Simulation summary

crystal & space group & system & functional & remark & calculated band gap [eV] & observed \\
\hline
Be3Hg3SeTe5 & P3m1 & - & r2SCAN & doubtful: so small a gap may close between the k-points & 0.02 & - \\
tetragonal AgAlSiSe$_{4}$ & I$\bar{4}$ & - & AM05 & - & 1.84 & - \\
monoclinic La-Os-Ru-Ni compound La$_{2}$OsRu$_{2}$Ni & C2/m & - & optPBE-vdW & - & 0.00 & - \\
A15 niobium stannide & - & +2% biaxial strain in the (001) plane & r2SCAN & - & 0.00 & unstrained Nb3Sn (A15, Pm-3n): band gap = 0 eV (a metal, no gap) \\
spinel titanium(IV) sulfide & - & +1% biaxial strain in the (110) plane & r2SCAN & - & 0.00 & unstrained TiS2 (1T, P-3m1): band gap = 0.17 eV \\
Zn2TiSe4 & I-42m & - & evGW0@PBEsol & - & 2.46 & - \\
rhombohedral ordered Hg$_{0.25}$Zn$_{0.75}$S & R3m & - & HSE06 & - & 1.95 & - \\
tetragonal ordered Cd$_{0.2}$Hg$_{0.8}$Se & I$\bar{4}$ & -4.5% biaxial strain in the (001) plane, other dimensions held & N12 & - & 0.00 & - \\
hexagonal CsGeSb & P6$_{3}$mc & - & r2SCAN0 & - & 1.11 & - \\
NaAgBaFeV2O8 & P3m1 & +2% biaxial strain in the (0001) plane, other dimensions held & vdW-DF-cx & doubtful: a missing or small moment may come from starting with too little spin, or none & 0.69 & - \\
β-tungstic oxide & Pbcn & - & PBEsol0 & - & 3.51 & WO3 (monoclinic, P21/c): band gap = 2.8 eV \\
hexagonal Cd-Ag compound CdAg$_{3}$ & P6$_{3}$/mmc & +0.75% biaxial strain in the (0001) plane & PBEsol & - & 0.00 & - \\
monoclinic copper nickel tin oxide Cu$_{2}$NiSnO$_{4}$ & P2/m & spins up-down-up-down & r2SCAN & doubtful: the k-points may have missed a band edge, or a crossing of bands & 1.00 & - \\
orthorhombic Sc$_{2}$SeO$_{5}$ & Aem2 & - & HSE06+D3(BJ) & - & 5.06 & - \\
Ca3Ga2O6 & I4/mmm & - & r2SCAN & - & 2.17 & - \\
tetragonal Cs$_{2}$CuBrCl$_{6}$ & I4/mmm & +3% shear strain between [001] and [100] & HSE06 & - & 1.55 & - \\
C4H11NO2Te & Pmn21 & - & GW (G0W0 from HSE06) & - & 6.16 & - \\
RuInO4 & P21/c & - & mTASK & - & 0.00 & - \\
triclinic AuScBrI$_{3}$ & P1 & - & HSE06 & - & 2.96 & - \\
monoclinic C$_{14}$H$_{8}$O$_{2}$ & P2$_{1}$/c & at 1.5 GPa & r2SCAN0 & - & 3.85 & - \\
monoclinic strontium bismuth bromide Sr$_{4}$BiBr$_{5}$ & C2/m & - & BLYP & - & 1.57 & - \\
orthorhombic perovskite barium titanium oxide & - & +4.5% shear strain between [010] and [100] & HSE06 & - & 3.84 & BaTiO3 (P4mm): band gap = 3.2 eV (undoped) \\
monoclinic Pb$_{2}$Cd$_{2}$SSe$_{3}$ & Cm & - & sX-LDA & - & 0.88 & - \\
CsSrSb & P63/mmc & - & SCAN+rVV10 & - & 0.80 & - \\
hexagonal vanadium gallium carbide V$_{3}$GaC$_{2}$ & P6$_{3}$/mmc & - & LDA & - & 0.00 & - \\
orthorhombic Mg-Co-Ga compound Mg$_{2}$Co$_{2}$Ga & Immm & - & PBEsol & - & 0.00 & - \\
tetragonal calcium bismuth oxide Ca$_{4}$Bi$_{2}$O & I4/mmm & +4.5% biaxial strain in the (100) plane, other dimensions held & SOGGA11-X & - & 2.63 & - \\
rhombohedral Zr$_{2}$Ti$_{2}$CN$_{3}$ & R3m & +2.4% uniaxial strain along [0001], other dimensions held & LDA & - & 0.00 & - \\
orthorhombic Ba-La-Hg compound BaLa$_{2}$Hg$_{4}$ & Immm & - & MGGAC & - & 0.00 & - \\
La3NbO7 & Pnma & +2.4% biaxial strain in the (100) plane & evGW0@r2SCAN & - & 5.09 & unstrained La3NbO7 (phase not stated): band gap = 3.9 eV (powder) \\
monoclinic strontium calcium cobalt sulfide Sr$_{2}$CaCoS$_{6}$ & P2$_{1}$/c & spins ferromagnetic & HSEsol & - & 0.00 & - \\
orthorhombic mercury(II) iodide & Cmc2$_{1}$ & - & GW (G0W0 from PBE) & - & 3.23 & band gap = 2.39 eV (β) \\